Computed values

Formula  Space group  System  Theory  Calculated band gap [eV]
Bi5SbTe9  No. 8  sheet, 2 layers  r²SCAN+D3(BJ)  0.72
TaNbP2  Cm  -  r²SCAN+rVV10  0.00
Zr2PbBaO6  No. 123  -  PBE0  5.36
Al2SbAs  No. 160  -  DFT (PBEsol)  0.42